Simulation summary

1. rhombohedral MnCa4F10 (R-3m): r2SCAN+U calculated band gap 5.3 eV
2. Rb2Ta15O32 (R-3): r²SCAN calculated band gap 0.0 eV
3. wurtsalt ZnZrN2 (P3m1): SCAN calculated band gap 2.5 eV
4. orthorhombic ordered Mg0.75Cd0.25S (Cmmm): r2SCAN+rVV10 calculated band gap 2.2 eV
5. cubic TaAlSrBaO6 (F-43m): DD-r2SCANH with spin-orbit coupling calculated band gap 6.1 eV
6. cubic CdAgSb (F-43m): r²SCAN calculated band gap 0.0 eV
7. tetragonal SnIn2Se (I-42d): HSE (remark: without spin-orbit coupling) calculated band gap 0.1 eV
8. orthorhombic W2VCrO8 (Cmmm): r2SCAN+U calculated band gap 0.6 eV